Calculated properties

Ir(hfac)(CO)2 adsorbed on Ir(111) precovered with 6.2 CH3 per nm², 1.61 nm² cell, hfac: hexafluoroacetylacetonate by r2SCAN+rVV10//rev-vdW-DF2 (remark: the same calculation in rev-vdW-DF2 missed its lab check on clean surfaces) → adsorption energy E_ads (negative = bound) -2.44 eV, change in adsorption energy relative to the clean surface (positive = weaker binding) 1.17 eV